Computed values

Calculations on a (11-20) slab of hexagonal NbAu2 (P6/mmm) (9.2 Å film) with GGA-PBEsol yield a density of states within about 0.2 eV of the Fermi level of 0.987 states/eV per atom.
With r2SCAN+SOC, we obtain for tetragonal Ti3W2Zn (P4/mmm) a density of states within about 0.2 eV of the Fermi level of 1.127 states/eV per atom.
Calculations on a (10-10) slab of hexagonal Zr3Ir2RhAl3 (P-62m) (18.3 Å film) with r²SCAN yield a density of states within about 0.2 eV of the Fermi level of 0.616 states/eV per atom.
Calculations on In2PAs (P-6m2) with PBEsol+D3(BJ) yield a density of states within about 0.2 eV of the Fermi level of 0.362 states/eV per atom and a mean Fermi velocity of 7.320 10⁵ m/s.
Calculations on cubic YZrZn2 (Fm-3m) with GGA-PBEsol yield a density of states within about 0.2 eV of the Fermi level of 1.091 states/eV per atom, a mean Fermi velocity of 2.355 10⁵ m/s, a shear modulus (Hill average) of 33.96 GPa, a Young's modulus (Hill average) of 90.17 GPa, an elastic constant C11 of 111.5 GPa and an elastic constant C12 of 75.08 GPa.
Calculations on a (110) slab of tetragonal CrRh (P4/mmm) (9.2 Å film) with HSE06 yield a density of states within about 0.2 eV of the Fermi level of 0.512 states/eV per atom, a spin polarisation near the Fermi level of 64.31 % and a largest spin moment on one atom of 3.901 μB.
With HSE06, we obtain for trigonal Ru3CuAl2 (P-3m1) a density of states within about 0.2 eV of the Fermi level of 0.761 states/eV per atom.
With r2SCAN+SOC, we obtain for monoclinic Sr2PdGe2 (C2/m) a density of states within about 0.2 eV of the Fermi level of 0.508 states/eV per atom.
With SG4, we obtain for alpha-WB (I41/amd) a density of states within about 0.2 eV of the Fermi level of 0.308 states/eV per atom.
Calculations on tetragonal YCuP (I4_1md) with LDA yield a density of states within about 0.2 eV of the Fermi level of 0.446 states/eV per atom.
With MS1, we obtain for tetragonal MgSc2Fe (P4/mmm) a density of states within about 0.2 eV of the Fermi level of 0.237 states/eV per atom.
Calculations on a thin (10-11)-oriented layer of Al (about 11 Å thick, with In for the outermost Al) with HSE06 yield a density of states within about 0.2 eV of the Fermi level of 0.421 states/eV per atom.
Calculations on a (010) slab of monoclinic Ag2GaS3 (Cc) (6.0 Å film) with LDA yield a density of states within about 0.2 eV of the Fermi level of 0.874 states/eV per atom.
Calculations on a (100) slab of orthorhombic V2AuS4 (Imm2) (6.3 Å film) with r2SCAN+rVV10 yield a density of states within about 0.2 eV of the Fermi level of 0.263 states/eV per atom.
With r2SCAN+SOC, we obtain for a (010) slab of orthorhombic HfPd8Al2 (Immm) (10.3 Å film) a density of states within about 0.2 eV of the Fermi level of 0.308 states/eV per atom.
With r²SCAN, we obtain for a (010) slab of orthorhombic LuPtAl (Pnma) (8.7 Å film) a density of states within about 0.2 eV of the Fermi level of 0.518 states/eV per atom.
With HSE06, we obtain for Co4Ni5 (I4/mmm) a density of states within about 0.2 eV of the Fermi level of 0.351 states/eV per atom, a spin polarisation near the Fermi level of -43.18 % and a largest spin moment on one atom of 2.025 μB.
Calculations on a (110) slab of tetragonal CoPtNi3Al3 (P4mm) (4.0 Å film) with r²SCAN yield a density of states within about 0.2 eV of the Fermi level of 0.682 states/eV per atom.
Calculations on the (10-10) surface of Mg2Y3In (P-3m1) (9.1 Å film) with SOGGA yield a density of states within about 0.2 eV of the Fermi level of 1.190 states/eV per atom.
Calculations on a (001) slab of tetragonal MnPd4 (I4/m) (7.8 Å film) with r²SCAN (remark: not the ground state) yield a density of states within about 0.2 eV of the Fermi level of 0.788 states/eV per atom, a spin polarisation near the Fermi level of -13.91 % and a largest spin moment on one atom of 4.444 μB.
Calculations on a (001) slab of tetragonal CaCo4In6 (I-42m) (4.8 Å film) with HISS yield a density of states within about 0.2 eV of the Fermi level of 0.328 states/eV per atom, a spin polarisation near the Fermi level of 24.79 % and a largest spin moment on one atom of 1.941 μB.
With r²SCAN, we obtain for a (11-20) slab of rhombohedral CoPd3Ni3 (R3m) (5.2 Å film) a density of states within about 0.2 eV of the Fermi level of 0.776 states/eV per atom, a spin polarisation near the Fermi level of -58.24 % and a largest spin moment on one atom of 2.125 μB.
Calculations on a (001) slab of tetragonal MnAlSi (P4/nmm) (22.8 Å film) with v2-sregTM yield a density of states within about 0.2 eV of the Fermi level of 0.373 states/eV per atom, a spin polarisation near the Fermi level of -26.77 % and a largest spin moment on one atom of 1.823 μB.
Calculations on hexagonal HfIrGe (P6_3mc) with GGA-PBEsol yield a density of states within about 0.2 eV of the Fermi level of 0.612 states/eV per atom, a shear modulus (Hill average) of 53.71 GPa, a Young's modulus (Hill average) of 146.3 GPa, an elastic constant C11 of 284.9 GPa, an elastic constant C12 of 204.3 GPa and an elastic constant C13 of 118.5 GPa.